Crystal  Space group  Functional  Mean polar LO phonon energy [meV]
GaPTeSe3  P1  r2SCAN+rVV10 and r2SCAN  21